Simulation summary

Crystal, Symmetry, Case, Theory, Remark, Result
pyrochlore Y2Hf2O7, -, -, DD-RSH-CAM, -, computed minimum direct energy gap 6.176 eV
ScRh2Si2, I4/mmm, -, GGA-PBEsol, -, electrical resistivity at 300 K 17.0 micro-ohm cm
Sr2ZnTe2F2, P-4m2, -, r²SCAN, -, softest optical mode frequency at q = 0 (negative if unstable) 64.20 1/cm; ε_∞ (isotropic average) 5.146; direction-averaged n(0) 2.268
Nb2Ru, P-3m1, -, HISS, -, "near-Fermi-level density of states (DOS, window half-width ≈ 0.2 eV) 0.283 states/eV per atom; shear modulus (VRH average) 113.6 GPa; modulus of elasticity (Hill average) 296.0 GPa; single-crystal elastic constant C11 393.4 GPa; single-crystal elastic constant C12 159.1 GPa; single-crystal elastic constant C13 193.4 GPa"
ordered InAs0.25P0.75, Pm-3m, +2% uniaxial strain along [110], HSE, without LO-TO splitting, highest phonon wavenumber at q = 0 (without LO–TO splitting) 266 1/cm
VW3N4, Amm2, -, r²SCAN, -, "near-Fermi-level density of states (DOS, window half-width ≈ 0.2 eV) 0.501 states/eV per atom"
W2RuNi, P4/mmm, -, r²SCAN+rVV10, -, "near-Fermi-level density of states (DOS, window half-width ≈ 0.2 eV) 0.516 states/eV per atom; avg. Fermi velocity v_F 5.350 10⁵ m/s"
BaPbF6, R-3, -, MN12-SX, -, computed E_g 5.47 eV